Crystal  Space group  Case  Theory  Result
Ga2MgGe2As2  No. 166  -  r²SCAN+rVV10  ΔHf -0.3 eV per atom
TmH2  Fm-3m  (331) surface  r2SCAN  specific surface energy 1.2 J/m^2
BeGeN2  No. 115  -  HSE06  ΔHf -0.7 eV per atom
Al2Co4O9  No. 165  -  r2SCAN  volume per atom 8 A^3/atom
MgPt  Pm-3m  no spin  r²SCAN+rVV10  theoretical density 11.94 g/cm3; cohesive energy per atom 4.82 eV per atom; Fermi-level density of states 0.456 per eV per atom
NaAlSi6O(CN2)4N6  P1  -  PBE0  calculated Eg^dir 6.20 eV; theoretical density 2.18 g/cm3; energy relative to the most stable decomposition products 68 meV per atom
Sn2NaKCl6  No. 146  -  r²SCAN+rVV10  volume per atom 30 A^3/atom
Ga2CaLi  No. 63  -  r²SCAN+rVV10  magnetization M 0.0 μ_B/atom